DFT results

At the LAK on r2SCAN geometries level, an O atom (bonded to 3 In; 3.06 Å from the defect) at an O vacancy holding one H (charge +1; as H on metal; the missing O was bonded to 4 In; nearest metals In at 2.3 Å, In at 2.4 Å, In at 2.5 Å, In at 2.6 Å and In at 3.5 Å) in In2O3 in the amorphous state (remark: such values missed their lab check; a learned potential made the glass) shows a quadrupole coupling C_Q of ¹⁷O of 4.31 MHz. According to LAK on r2SCAN geometries, an O atom (bonded to 2 Ga and 1 Zn at 1.85 to 1.99 Å) in amorphous ternary oxide containing gallium and zinc in a mole ratio of 5 to 1 (pristine, quenched model 6) (remark: such values missed their lab check; a learned potential made the glass) has a quadrupole coupling C_Q of ¹⁷O of 4.72 MHz. According to r2SCAN with semicore states, an O atom (bonded to 2 In and 1 Zn at 1.93 to 2.13 Å) in amorphous In-Ga-Zn-O (In:Ga:Zn = 5:1:6) (pristine, quenched model 5) (remark: such values missed their lab check; a learned potential made the glass) has a quadrupole coupling C_Q of ¹⁷O of 2.91 MHz. According to r2SCAN with semicore states, an O atom (bonded to 3 In at 2.07 to 2.18 Å) in amorphous In-Zn oxide (In:Zn = 2:1) (defect-free, quenched sample 6) (remark: such values missed their lab check; a learned potential made the glass) has a quadrupole coupling C_Q of ¹⁷O of 1.67 MHz. According to LAK on r2SCAN geometries, an O atom (bonded to 3 In; 2.82 Å from the defect) at an O vacancy (charge +2; the missing O was bonded to 4 In; nearest metals In at 2.4 Å, In at 2.4 Å, In at 2.5 Å, In at 2.6 Å and Zn at 3.7 Å) in amorphous In-Zn oxide (In:Zn = 5:1) (remark: such values missed their lab check; a learned potential made the glass) has a quadrupole coupling C_Q of ¹⁷O of 3.86 MHz. At the LAK on r2SCAN geometries level, an O atom (bonded to 3 Ga; 2.96 Å from the defect) at an O vacancy with one H 3.9 Å away (charge -1; as H on metal; the missing O was bonded to 3 Ga; the metals nearest to the vacant site are Ga at 1.3 Å, Ga at 1.5 Å, Zn at 1.8 Å, Zn at 3.2 Å and Zn at 3.3 Å) in amorphous ternary oxide containing gallium and zinc in a mole ratio of 1 to 1 (remark: such values missed their lab check; a learned potential made the glass; metals trap two of the electrons) shows a quadrupole coupling C_Q of ¹⁷O of 4.72 MHz. At the LAK on r2SCAN geometries level, an O atom (bonded to 3 In; 2.92 Å from the defect) at an O vacancy holding one H (charge +1; as H on metal; the missing O was bonded to 2 In and 1 Ga; nearest metals Ga at 2.0 Å, In at 2.1 Å, In at 2.2 Å, In at 3.4 Å and In at 3.6 Å) in amorphous ternary oxide containing indium and gallium in a mole ratio of 2 to 1 (remark: such values missed their lab check; a learned potential made the glass; includes a lasting rearrangement of the glass) shows a quadrupole coupling C_Q of ¹⁷O of 5.23 MHz. At the r2SCAN with semicore states level, an O atom (bonded to 2 Ga and 2 Zn at 1.90 to 2.03 Å) in amorphous In-Ga-Zn-O (In:Ga:Zn = 2:1:3) (pristine, quenched model 7) (remark: such values missed their lab check; a learned potential made the glass) shows a quadrupole coupling C_Q of ¹⁷O of -1.10 MHz. At the LAK on r2SCAN geometries level, an O atom (bonded to 2 In and 1 Zn; to 2 In and 2 Zn without the defect; 2.72 Å from the defect) at an O vacancy holding one H (charge -1; as H on metal; the missing O was bonded to 3 In; nearest metals In at 1.7 Å, In at 1.7 Å, In at 2.2 Å, Zn at 3.1 Å and Zn at 3.3 Å) in underdense amorphous InGaZnO4 of density 4.75 g/cm³ (remark: such values missed their lab check; a learned potential made the glass; it may ionize in a larger cell; metals trap two of the electrons, and in HSE06 such forms are almost never as stable as charge +1) shows a quadrupole coupling C_Q of ¹⁷O of 3.21 MHz. According to HSE06 on r2SCAN geometries, an O atom (bonded to 1 In and 2 Ga; 3.37 Å from the defect) at an O vacancy (charge +2; the missing O was bonded to 3 Ga; nearest metals Ga at 1.6 Å, Ga at 2.3 Å, Ga at 3.0 Å, Ga at 3.2 Å and Ga at 3.3 Å) in amorphous In-Ga-Zn-O (In:Ga:Zn = 1:4:1) (remark: such values missed their lab check; a learned potential made the glass; includes a lasting rearrangement of the glass) has a quadrupole coupling C_Q of ¹⁷O of 4.11 MHz. According to HSE06 on r2SCAN geometries, an O atom (bonded to 3 In and 1 Ga; 3.64 Å from the defect) at an O vacancy holding two H (charge 0; as two H on metals; the missing O was bonded to 4 In; nearest metals In at 2.1 Å, In at 2.2 Å, In at 2.4 Å, In at 2.6 Å and In at 3.8 Å) in amorphous In-Ga-Zn-O (In:Ga:Zn = 3:1:1) (remark: such values missed their lab check; a learned potential made the glass; the structure isn't a minimum in HSE06) has a quadrupole coupling C_Q of ¹⁷O of 2.23 MHz. According to r2SCAN, an O atom (bonded to 1 In, 1 Ga and 1 Zn; to 1 In, 2 Ga and 1 Zn without the defect; 2.76 Å from the defect) at an O vacancy (charge +2; the missing O was bonded to 1 In and 2 Zn; nearest metals Zn at 1.9 Å, Zn at 2.2 Å, Zn at 2.6 Å, In at 3.0 Å and In at 3.4 Å) in amorphous In-Ga-Zn oxide (In:Ga:Zn = 1:1:4) (remark: such values missed their lab check; a learned potential made the glass) has a quadrupole coupling C_Q of ¹⁷O of 4.79 MHz and a field-gradient asymmetry η of 0.25.